amorphous In-Zn oxide (In:Zn = 1:2), O atom (bonded to 2 In and 2 Zn; 3.68 Å from the defect) at interstitial H (charge +1; as a hydroxyl; nearest metals Zn at 2.3 Å, Zn at 2.4 Å, In at 2.5 Å, Zn at 2.5 Å and Zn at 2.6 Å); r2SCAN (remark: such values missed their lab check; a learned potential made the glass); C_Q(¹⁷O) 2.92 MHz; η_Q 0.65
amorphous Ga-Zn-O with Ga:Zn = 1:1, O atom (bonded to 1 Ga and 3 Zn; 3.28 Å from the defect) at interstitial H (charge -1; as a hydroxyl; nearest metals Zn at 2.5 Å, Ga at 2.5 Å, Zn at 2.5 Å, Ga at 2.6 Å and Ga at 3.0 Å); r2SCAN (remark: such values missed their lab check; a learned potential made the glass; metals trap two of the electrons; includes a lasting rearrangement of the glass); C_Q(¹⁷O) -1.25 MHz; η_Q 0.38